Calculated properties

## YTaBr7F in P1
SevenNet-l3i5+D3(BJ) (machine-learned potential) results
remark: without LO-TO splitting
highest phonon wavenumber at q = 0 (without LO–TO splitting): 439 cm⁻¹